DFT results

MgTlO6I (P312, #149)
functional: PBEsol
lowest zone-center optical phonon frequency (negative if imaginary): 91.73 cm^-1

Ni2RhAl3 (P3m1, #156)
functional: PBEsol
lowest zone-center optical phonon frequency (negative if imaginary): 77.26 cm^-1

Ce2Ag2O2TeS (Imma)
functional: MACE-MPA-0 (machine-learned potential)
lowest zone-center optical phonon frequency (negative if imaginary): -37.44 cm^-1

Nb3Zn2 (I4/mmm)
functional: PET-MAD-S 1.6 (machine-learned potential)
lowest zone-center optical phonon frequency (negative if imaginary): 67.27 cm^-1